* Be2LiGaSe4 [I-42m]: AFQMC cohesive energy 3.761 eV/atom